InSb3SeTe5 (R3m, no. 160); rVV10; DOS within ~0.2 eV of EF: 0.047 states/eV per atom